Simulation summary

interstitial O near the interface of Al2O3 on cation-terminated In0.5Ga0.5As(001), 0.7 Å into the In0.5Ga0.5As from interface 2, the lower cation-terminated (001) face of In0.5Ga0.5As against Al2O3, bonded to 1 Al + 1 Ga + 1 In at charge 0, bonded to 1 Al + 1 Ga at charge -2 by r2SCAN (remark: one site in one model; one charge is only metastable; the defect moves or rebonds away from this site; not converged with the cell's size; the same calculation in HSE06 missed its lab check) -> thermodynamic charge-state transition energy (0/-2) from the valence band top of In0.5Ga0.5As 0.49 eV